HSE03 run on Sc2F3Br3, Se substituting for Br in a sheet, 1 in 12 (remark: doubtful) finished: ionization energy = 6.42 eV